Computed values

With r²SCAN, we obtain for copper substituted for silicon at the Σ11 (113)[11̄0] symmetrical tilt grain boundary in fluorite-structured CoSi₂ (Si-site substitution, d = 1.5 Å from the GB plane, GB area per solute 0.94 nm²) (remark: not checked against measurements) a segregation energy from a substitutional site in bulk CoSi2 (negative if bound) of -1.16 eV.